Calculated properties

When the reaction Hf* + 4 F* + NH3(g) → Hf vacancy + HfF4(NH3)(g) at a top Hf atom (originally bonded to already come out onto the surface, 6.3 Å from its site, and has 6 F) on fluorinated monoclinic HfO2(-111), with 18.3 F per nm² (in a rebuilt form of the surface, 1.31 nm² cell) is calculated with rev-vdW-DF2//r2SCAN+rVV10 (remark: not checked against measurements; the surface has many rebuilt forms, and lower ones may exist; the surface is metastable, as it has a lower form), the overall energy of reaction per atom etched is 1.26 eV. When the reaction Hf* + 4 F* + 3 CH4(g) → HfF(CH3)3(g) + 3 HF(g) at the added Hf atom (originally bonded to 6 F) on HfF4(100) with one added HfF4 unit (1.52 nm² cell) is calculated with r2SCAN+rVV10 (remark: this method missed its lab check on which materials etch), the overall energy of reaction per atom etched is 9.35 eV. We ran HSE06-D3(BJ)//r2SCAN+rVV10 on the reaction Sn* + 4 F* + 2 CH4(g) → Sn vacancy + SnF2(CH3)2(g) + 2 HF(g) at a top Sn atom (originally bonded to 5 O and 1 F) on rutile SnO2(110) fluorinated to a coverage of 9.3 F atoms/nm² (A = 1.29 nm² per surface cell) (remark: r2SCAN+rVV10 missed its lab check on which materials etch; sensitive to the slab's thickness) and found that its overall energy of reaction per atom etched is 6.51 eV. When the reaction Sc* + 3 F* + HCl(g) → Sc vacancy + ScF2Cl(g) + HF(g) at a top Sc atom (originally bonded to 5 F) on fivefold-coordinated site on ScF3(100) (A = 1.62 nm² per surface cell) is calculated with HSE06-D3(BJ)//r2SCAN+rVV10 (remark: r2SCAN+rVV10 missed its lab check on which materials etch; the vacancy's form may be peculiar to r2SCAN+rVV10), the overall energy of reaction per atom etched is 5.88 eV. When the reaction Al* + 3 F* + Sn(acac)2(g) → Al vacancy + AlF2(acac)(g) + SnF(acac)(g) at a top Al atom (originally bonded to 3 O and 3 F) on fluorinated α-Al2O3(0001) with 15.3×10¹⁴ F/cm² (A = 1.37 nm² per surface cell) is calculated with r2SCAN+rVV10 (remark: this method missed its lab check on which materials etch), the overall energy of reaction per atom etched is 3.43 eV. We ran r2SCAN+rVV10 on the reaction Zr* + 4 F* + 4 SiH4(g) → Zr vacancy + ZrH4(g) + 4 SiH3F(g) at a top Zr atom (originally bonded to already come out onto the surface, 6.4 Å from its site, and has 6 F) on fluorinated (-111)-oriented slab of monoclinic ZrO2 with 18.0 × 10¹⁴ fluorine atoms per cm² (with surface reconstruction, 1.33 nm² surface cell) (remark: this method missed its lab check on which materials etch; the surface has many rebuilt forms, and lower ones may exist; the surface is metastable, as it has a lower form) and found that its overall energy of reaction per atom etched is 7.59 eV. When the reaction Zr* + 4 F* + 4 Al(CH3)3(g) → Zr vacancy + Zr(CH3)4(g) + 4 AlF(CH3)2(g) at a top Zr atom (originally bonded to 6 F) on β-ZrF4 (-111) facet (A = 1.80 nm² per surface cell) is calculated with HSE06-D3(BJ)//r2SCAN+rVV10 (remark: r2SCAN+rVV10 missed its lab check on which materials etch), the overall energy of reaction per atom etched is 3.78 eV. When the etch reaction NiCl2(s) + PEt3(g) → NiCl2(PEt3)(g) of bulk NiCl2 in R-3m is calculated with rev-vdW-DF2//r2SCAN+rVV10 (remark: only r2SCAN+rVV10 has a lab check's verdict; a structure isn't fully relaxed; another spin state is close in energy), the overall energy of reaction per atom etched is -0.02 eV.